Calculated properties

| Formula | Theory | Remark | Result |
|---|---|---|---|
| Nb3Ge(110)/GdGaO3(100) stack | r2SCAN+rVV10 with HSE06 band edges | this method failed a lab check: a barrier's change between two metals on one substrate; 4f levels left out | n-type Schottky barrier height 2.01 eV; p-type Schottky barrier height 3.82 eV |
| Cu on CdZnTe2(110) | r2SCAN | - | interfacial energy 0.97 J/m2 |
| ZnS0.1875Se0.8125/ZnSe interface, strained to GaAs (001) | HSE06 + SOC | - | conduction band offset ΔE_c (positive if lower in ZnS0.1875Se0.8125) -0.012 eV; valence band offset ΔE_v (positive if lower in ZnSe) -0.068 eV; calculated E_g(ZnS0.1875Se0.8125) 2.399 eV; calculated E_g(ZnSe) 2.318 eV |
| amorphous SiO2/largely crystalline HfO2 with an oxide layer of 50% Li and 50% Sn, at 3.6×10¹⁴ cations/cm² | r2SCAN with HSE06's opening | a learned potential made the glass; this method failed its lab check | calculated band gap of the slab 4.181 eV |